Computed values

compound, space group, method, remark, energy of mixing from CdMg2O3 and CdMg2S3 in the P3m1 structure [meV/atom]
CdMg2SO2, Cm, HSE06, doubtful: it includes the strain energy of another functional's geometry, 67.51
CdMg2S2O, Cm, AM05, doubtful: it includes the strain energy of another functional's geometry, 51.44